Computed values

Mn2Ga2S5 (P-3m1) by r2SCAN+rVV10 (remark: not the ground state) => lattice constant a 3.683 Å, lattice constant c 15.26 Å; vs experiment: a = 3.72, c = 15.24 Å (trigonal, single crystal)
MoPd6Al (P4/mmm), Pb substituting for Al, 1 in 4 by DFT-PBEsol => substitution energy 1.83 eV
KZrSe2F (P21/m), (010) surface, 7.7 Å film by HLE16 => calculated smallest direct gap 2.098 eV
In4Al4AsP5Sb2 (P1, triclinic) by DFT-PBEsol => volume 25.0 Å³ per atom
δ-Al3Ni2 (P-3m1, trigonal), tin atom occupying an aluminum lattice site (SnAl) (11-fold site), 1 in every 18 substituted by DFT (LDA) (remark: doubtful: it includes the strain energy of another functional's geometry) => substitution energy 0.59 eV
Sr2AuCu3Sn4 (C222, orthorhombic), barium atom occupying a strontium lattice site (BaSr), 1 in every 6 substituted by SevenNet-l3i5 (machine-learned potential) => substitution energy -0.04 eV
BaLaMn2S5 (P4/mmm), neutral S vacancy (site 1 of 2), 36-atom cell, from the pure elements by DFT-r2SCAN (remark: not the ground state; doubtful) => formation energy 2.27 eV
Rb3K3Cd6AsP5 (P31m) by HLE17 => electron effective mass 0.08 electron masses